{"formula": "h-BN", "sg": "P63/mmc", "case": "O on N's site next to Si on B's site, at the measured lattice, charge -1, spin 1/2, about C1 symmetry, nucleus: B with 3 N at 1.43 to 1.46 Å, 2.98 Å from the atom with the most spin", "xc": "PBEsol on HSE06 geometries", "remark": "this charge is never the stable one", "isotropic ¹¹B hyperfine coupling constant [MHz]": 1.33, "b(¹¹B) (A∥ = a + 2b) [MHz]": 2.51, "CQ(¹¹B) [MHz]": 3.31, "Voronoi spin population of the atom [electrons]": 0.052}